Calculated properties

## antipolar o-Hf₀.₅Zr₀.₅O₂ (Pbca) with Sn substituted at 37.5% of the cation sites, σ = 0, single SQS configuration, Sn₁₂Hf₁₀Zr₁₀O₆₄
HSE06 on r2SCAN+rVV10 geometries results
remark: not checked against measurements; the monoclinic phase is strongly distorted
energy referenced to the monoclinic P2_1/c phase: 104.6 meV per formula unit

## t-phase Hf₀.₅Zr₀.₅O₂ (space group P42/nmc) with 37.5 cation% Ti, σ = 0, single SQS configuration, Ti₁₂Hf₁₀Zr₁₀O₆₄
DFT-LDA results
remark: the same calculation in r2SCAN+rVV10 missed its lab check; the tetragonal cell is distorted, and is tetragonal only on average
energy referenced to the monoclinic P2_1/c phase: 70.2 meV per formula unit

## t-phase ZrO₂ (space group P42/nmc) with 18.8 cation% Ge, σ = 0, single SQS configuration, Zr₂₆Ge₆O₆₄
r2SCAN meta-GGA results
remark: the same calculation in r2SCAN+rVV10 missed its lab check; the monoclinic phase is strongly distorted
energy referenced to the monoclinic P2_1/c phase: -7.4 meV per formula unit